At the harmonic transition-state theory on rev-vdW-DF2 level, the reaction Ir(EtCp)(chd)* + H* → Ir(chd)* + EtCpH* on Ir(211) (EtCpH: 1-ethylcyclopentadiene, chd: 1,3-cyclohexadiene) (remark: this method missed its lab check on barriers; close to its periodic image, so may depend on the cell's size; a lower path, on which other bonds change too, may exist; a much lower path may exist; only an estimate, as no saddle converged) shows a log10 k$_{b}$ (s⁻¹ per site, unit coverages) at 300 °C of -14.2. According to harmonic transition-state theory on optB88-vdW//rev-vdW-DF2, the reaction Si2H6* → SiH3SiH2* + H* on Ru(0001) precovered with 2.5 acac per nm² (1.59 nm² cell, acac: acetylacetonate) (remark: the same calculation in rev-vdW-DF2 missed its lab check on clean surfaces' barriers; an adsorbate has partly split) has a log10 k$_{b}$ (s⁻¹ per site, unit coverages) at 300 °C of 12.0.